{"compound": "SmCo2B2", "space_group": "I4/mmm, #139", "method": "r2SCAN meta-GGA", "elastic stiffness constant C11 [GPa]": 338, "elastic stiffness constant C12 [GPa]": 104, "elastic stiffness constant C13 [GPa]": 83.2, "elastic stiffness constant C33 [GPa]": 212, "elastic stiffness constant C44 [GPa]": 91.0, "elastic stiffness constant C66 [GPa]": 153}